Calculated properties

- gadolinium sesquioxide (P-1, no. 2): r²SCAN (remark: the magnetic order is undecided) net moment 0.23 μB per atom
- Zr2Nb2MoN6 (Cmcm): r²SCAN net moment 0.00 μB per atom
- In3Tl2Rh5Nb5Li5 (C2, no. 5): r2SCAN+rVV10 net moment 0.00 μB per atom
- Al2CrN3 (Cmc21): PBEsol (remark: the magnetic order is undecided) net moment 0.50 μB per atom
- ScAgP2S6 (P-31c, no. 163): r2SCAN+rVV10 net moment 0.00 μB per atom
- IrVSi (F-43m, no. 216): r²SCAN net moment 0.00 μB per atom
- ZnSc2N (P4/nmm, no. 129): r²SCAN net moment 0.27 μB per atom
- WInCsO4BrCl (C2/m, no. 12): HSE06 net moment 0.00 μB per atom